orthorhombic SrCuO$_{2}$; r²SCAN+U+rVV10; K$_{0}$: 105 GPa
ScNb$_{4}$Se$_{8}$ (P6$_{3}$/mmc); r²SCAN+rVV10; ΔH$_{f}$: -1.3 eV per atom
V3WRe5Al (I4/mmm); DFT (r2SCAN); mass per unit volume: 15.18 g/cm^3; decomposition energy ΔE$_{d}$ (compound minus competing phases): 8 meV atom⁻¹; D(E$_{F}$): 0.49 per eV per atom
Zr$_{3}$P (P4$_{2}$/n), (001)-oriented surface; DFT (r2SCAN); workfunction: 3.8 eV